Simulation summary

r2SCAN+rVV10 predicts that KNbB2O6 [Cc] has an atomic volume of 12.8 Å³ per atom.